Computed values

isolated Ag adatom on Ti(0001) under 3% biaxial tensile strain | RPBE (remark: the same calculation in r2SCAN+rVV10 missed its lab check on metal adatoms) | E_ads (vs. isolated atom, negative = bound) -2.377 eV